LAK predicts that orthorhombic HfBi2 (space group Pnnm) (r2SCAN-relaxed structure, c < a < b) (remark: without dispersion, so weakly bound layers or chains may lie too far apart) has a G/A (ballistic) across (001) of 0.114 ×10¹⁵ S/m², a G/A (ballistic) across (100) of 0.0747 ×10¹⁵ S/m², a G/A (ballistic) across (010) of 0.119 ×10¹⁵ S/m², a G/A (ballistic) across (110) of 0.0889 ×10¹⁵ S/m², a G/A (ballistic) across (101) of 0.110 ×10¹⁵ S/m² and a G/A (ballistic) across (011) of 0.116 ×10¹⁵ S/m².